crystal  symmetry  system  method  remark  result
VW2GeSi5  I4mm, tetragonal  -  DFT (PBEsol)  -  average DOS within approximately ±0.4 eV of the Fermi level 0.262 states/eV per atom
Sr2MnGe2O7  P-421m  N substituting for O (site 2 of 3), 1 in 28  DFT (PBEsol)  -  substitutional energy 4.0 eV
CaVB4  P6/mmm, hexagonal  (11-20) surface, 9.1 Å film  DFT (PBEsol)  -  average DOS within approximately ±0.2 eV of the Fermi level 0.349 states/eV per atom
La2RhCo3As4  C222  -  SCAN+rVV10  -  average DOS within approximately ±0.4 eV of the Fermi level 0.559 states/eV per atom; degree of spin polarisation around EF -0.64 %; maximum atom-resolved spin moment 1.379 Bohr magnetons
Co6Ga4SnGe3  C2, monoclinic  -  PET-OMat-S (machine-learned potential)  -  formation energy per atom -0.2 eV per atom
Sc6Pd2Ga3Sn  I4mm, tetragonal  -  r2SCAN+D3(BJ)  -  average DOS within approximately ±0.4 eV of the Fermi level 0.631 states/eV per atom; mixing enthalpy with respect to P4/mmm Sc3PdGa2 and P4/mmm Sc3PdSn2 20.75 meV per atom
Na2LiTlCl6  R3, rhombohedral  neutral Na antisite on the Tl site (NaTl), 40-atom cell  SCAN+rVV10  -  total spin magnetic moment of the cell 2 Bohr magnetons; maximum atom-resolved spin moment 0.405 Bohr magnetons
TlFeBr3  Pnma  (001) surface, 7.5 Å film  r2SCAN+rVV10  -  net magnetic moment μ 0.8 μB per atom
PdAu2Zn6  C2/m, monoclinic  (100) surface, 8.3 Å film  BLYP  doubtful: it includes the strain energy of another functional's geometry  E_surf 0.4 J m-2
Ti2TaRh3  P4/mmm  (110) surface, 4.1 Å film  BEEF-vdW  doubtful: it includes the strain energy of another functional's geometry  E_surf 2.1 J m-2
Pd8Au3  C2/m, monoclinic  (100) surface, 8.5 Å film  DFT (r2SCAN)  -  workfunction 5.0 eV
Sr2CaBN3  P4/mmm, tetragonal  (110) surface, 13.0 Å film  DFT (r2SCAN)  -  electron affinity (EA) 1.3 eV
Ir2Si  Pnma  -  DFT (r2SCAN)  -  unit cell dimension a 5.283 Å; unit-cell parameter b 3.984 Å; c lattice constant 7.668 Å
Mg3PdAl3Ge2  P-62m, hexagonal  -  optB88-vdW  -  average DOS within approximately ±0.4 eV of the Fermi level 0.250 states/eV per atom
TiRh3Au5  Imm2, orthorhombic  -  DFT (r2SCAN)  -  formation energy per atom -0.2 eV per atom
Sc2Fe2CSn2  C2/m, monoclinic  (010) surface, 6.7 Å film  hybrid DFT (HSE06)  -  average DOS within approximately ±0.2 eV of the Fermi level 0.362 states/eV per atom; degree of spin polarisation around EF -24.83 %; maximum atom-resolved spin moment 2.858 Bohr magnetons